Computed values

Pu3URb3S8 (#166); r2SCAN+rVV10; hole effective mass in the ab plane 2.3 mₑ
FeNa4KO4 (#61); r2SCAN+U; m*h,a 7.9 mₑ
Cu2Pr2O5 (#55); r2SCAN; hole mass parallel to the c-axis 1.2 mₑ; m*h,a 4.7 mₑ; b-axis hole effective mass 5.5 mₑ
NaAc5S8 (I-4); r2SCAN+rVV10; hole effective mass in the ab plane 1.3 mₑ; hole mass parallel to the c-axis 2.2 mₑ
CsNaPtBi2 (Cmcm); r2SCAN+rVV10; hole mass parallel to the c-axis 0.37 mₑ; b-axis hole effective mass 4.2 mₑ; m*h,a 7.8 mₑ
Au4BrCl3 (Cmm2); r2SCAN+rVV10; b-axis hole effective mass 0.54 mₑ; m*h,a 0.56 mₑ; hole mass parallel to the c-axis 13 mₑ
AgNO3 (Pbca); r2SCAN; hole mass parallel to the c-axis 2.1 mₑ; b-axis hole effective mass 3.3 mₑ; m*h,a 3.7 mₑ
H2Br4Se2 (#1); r2SCAN+rVV10; [1−10] hole mass 0.43 mₑ; hole effective mass at 29° from the normal to the bc plane 1.8 mₑ; hole effective mass at 3° from the normal to the ab plane 12 mₑ
Y2TbRb3Te6 (#12); r2SCAN+rVV10; b-axis hole effective mass 0.38 mₑ; m*h,a 0.38 mₑ; hole effective mass perpendicular to the ab plane 2.5 mₑ
YSeS (#71); r2SCAN; m*h,a 0.69 mₑ; b-axis hole effective mass 1.2 mₑ; hole mass parallel to the c-axis 17 mₑ
Rb2ZrAs2O8 (#147); r2SCAN; hole effective mass in the ab plane 16 mₑ; hole mass parallel to the c-axis 24 mₑ
Sn3MnKO8 (#8); r2SCAN+U; b-axis hole effective mass 0.62 mₑ
Cs6HF5 (C2/m); r2SCAN+rVV10; [10−1] hole mass 8.3 mₑ; [101] hole mass 16 mₑ
C7H5Cl3O (P21/c); r2SCAN+rVV10; b-axis hole effective mass 6.9 mₑ; hole effective mass at 5° from [101] 42 mₑ
TcTl2I4Br2 (#12); r2SCAN+rVV10; b-axis hole effective mass 0.53 mₑ; hole mass parallel to the c-axis 0.76 mₑ
Ge4Se9 (#29); r2SCAN+rVV10; b-axis hole effective mass 0.71 mₑ; m*h,a 3.1 mₑ; hole mass parallel to the c-axis 14 mₑ